Computed values

- OH-terminated amorphous SiO2 (4.1 OH nm⁻²), reaction [C2H5O]* + MoCl5 → Cl* + [C2H5O]MoCl4 at a full inhibitor layer of ethanol (bound by EtOH + OH* → C2H5O* + H2O; 3.4 per nm²), less one molecule per cell,, lateral cell area: 1.45 nm²: r2SCAN+rVV10 (remark: one patch of a glass that a learned potential made; the slab has a lower form) Bader charge on the reacting Si atom in the transition state 3.30 e, Bader charge on the reacting O atom in the transition state -1.25 e, Bader charge on the reacting Mo atom in the transition state 2.18 e, Bader charge on the reacting Cl atom in the transition state -0.60 e
- β-Si3N4(0001) with mixed OH/NH termination (6.0 and 6.0 groups per nm², respectively), reaction AcOH → OAc* + H* (by O-H scission, opening one of the surface's Si-N bonds; AcOH = acetic acid), lateral cell area: 1.50 nm²: r2SCAN+rVV10 (remark: the slab has a lower form) Bader charge on the reacting Si atom in the transition state 3.20 e, Bader charge on the reacting N atom in the transition state -2.01 e, Bader charge on the reacting O atom in the transition state -1.32 e, Bader charge on the reacting H atom in the transition state 0.43 e